Calculated properties

Compound, Symmetry, Case, Method, Remark, Result
Ga2In2Au7, "C2/m, monoclinic", under 10 GPa, DFT-HSE06, doubtful: the cell's symmetry or starting geometry may have kept it from a lower structure, density of states N(E) averaged over approximately E_F ± 0.4 eV 0.221 states/eV per atom
Ni3PdFe2Mn2, "C2/m, monoclinic", -, DFT-HSE06, -, density of states N(E) averaged over approximately E_F ± 0.4 eV 0.345 states/eV per atom; spin polarisation near the Fermi level -5.99 %; largest atomic spin magnetic moment 4.090 Bohr magnetons
La3Ni2O6, I4/mmm, at 2 GPa, DFT-r2SCAN, -, density of states N(E) averaged over approximately E_F ± 0.4 eV 0.192 states/eV per atom
Ni9TiZrY, "R3m, rhombohedral", -2% equibiaxial strain in (0001), vdW-DF2, -, density of states N(E) averaged over approximately E_F ± 0.4 eV 1.055 states/eV per atom